1. the reaction C2H6* → C2H5* + H* on Si-terminated MnP-type RhSi(011) (axes b < a < c): r2SCAN+rVV10//rev-vdW-DF2 (remark: not checked against measurements) reaction energy with each species adsorbed separately -0.42 eV
2. thermal atomic layer deposition of MoSi2 from Mo(C6H6)2 followed by SiH3CH3 on the Si-terminated (112) surface of tetragonal MoSi2, doses: 10 Pa for 2 s then 100 Pa for 10 s, with 5 s purges: a mean-field microkinetic model on rev-vdW-DF2 (worse than guessing on published processes) (remark: this model missed its lab check; the model has no sink for the precursor's carbon, so any that stays limits growth; saturation is unsure, as dense layers rebuild the surface; self-limited growth, with solid SiC favoured) net Mo gain per ALD cycle at a substrate temperature of 300 °C 0.18 atoms/nm², net Si gain per ALD cycle at a substrate temperature of 300 °C 0.36 atoms/nm², net Mo gain per ALD cycle at a substrate temperature of 400 °C 2.4 atoms/nm², net Si gain per ALD cycle at a substrate temperature of 400 °C 4.8 atoms/nm²
3. Si(100)-(2×1), with one OH and one H on each dimer, and every OH on the same side of the row, band of the O-H stretch of OH bonded to Hf and Si (one mode per cell) at the reacting site after the step O-H* + HfCl4 → O-HfCl3* + HCl, 1.2 nm² cell: rev-vdW-DF2 (remark: the product may have lower forms) ⟨d⟩ of the stretching bonds 0.980 Å
4. AlN(10-10), with one F on each top Al and one H on each top N, band of the Al-F stretch of F bonded to Al (one mode per cell), 0.9 nm² surface cell: PBEsol (remark: not checked against measurements; rough, from few k-points) IR band intensity per simulation cell (sum over both field directions parallel to the surface) 160 km/mol
5. TiC (Fm-3m), neutral carbon vacancy (VC), Δμ_C = 0 relative to the pure element: r2SCAN+rVV10 on rescaled r2SCAN geometries (remark: not checked against measurements) E_form 0.93 eV
6. amorphous In-Ga-Zn oxide (In:Ga:Zn = 2:1:2), metal atom (of those within 4 Å) whose 1s level changes most at interstitial H (charge +1): HSE06 on r2SCAN geometries (remark: such values missed their lab check; a learned potential made the glass; some sites aren't minima in HSE06; some sites include a lasting rearrangement of the glass) mean absolute ⁶⁷Zn NQCC (C_Q) across 7 sites where that atom is Zn 21.9 MHz, smallest absolute ⁶⁷Zn NQCC (C_Q) of 7 sites with Zn in that position 12.1 MHz, highest absolute value of C_Q(⁶⁷Zn) across 7 Zn-occupied sites 28.2 MHz, 1σ scatter of absolute ⁶⁷Zn C_Q values over 7 sites occupied by Zn 6.5 MHz
7. oxygen vacancy with 2 incorporated fluorine atoms near the interface of amorphous Al2O3 on amorphous In3GaZn2O8, 2.6 Å from interface 1 on the amorphous In3GaZn2O8 side: HSE06 (remark: one site in one model; the defect moves or rebonds away from this site; a lower structure may be missing; not checked against measurements) −ΔE for the capture of 2 free F atoms, E_F at the VBM of a-In3GaZn2O8 4.77 eV, energy required to remove 2 F as free atoms, with E_F at the mid-gap of amorphous In3GaZn2O8 7.03 eV
8. LuAu4 (I4/m), r²SCAN geometry: r2SCAN + Boltzmann transport with a constant mean free path (remark: this method missed its lab check) normal Hall coefficient at 295 K (low field along a, negative for n-type conduction) 3.60 ×10⁻¹⁰ m³/C, normal Hall coefficient at 295 K in a weak magnetic field parallel to c (negative for n-type conduction) -0.343 ×10⁻¹⁰ m³/C, 295 K ordinary Hall coeff. (low field, avg. over directions, − for electrons, + for holes) 2.29 ×10⁻¹⁰ m³/C